Simulation summary

Formula, Symmetry, Functional, Result
tetragonal La2Pt3AgGa4, P-4m2, r²SCAN, R(450 nm) 51 %; R(550 nm) 53 %; R(633 nm) 61 %; R(650 nm) 63 %
tetragonal Y2Pd8As, P4/mmm, r²SCAN, atomic volume 17.0 Å³ per atom
trigonal CdScIO6, P-31c, r²SCAN, conduction-band density-of-states effective mass 0.45 m_0; conduction-band effective DOS at 300 K 7.6e+18 cm^-3; energy separation between the two lowest conduction bands 0.79 eV; hole effective mass m_h* 3.1 m_0; hole DOS mass m_dh 5.5 m_0; N_v at 300 K 3.2e+20 cm^-3
orthorhombic GdFeGeO5, Pbam, r2SCAN+U, germanium electric field gradient (V_zz) 3.01 ×10²¹ V/m²; asymmetry parameter of the electric field gradient at Ge 0.28; Ge NQCC (absolute value) 14.3 MHz; maximum germanium nuclear quadrupole resonance (NQR) frequency 2.36 MHz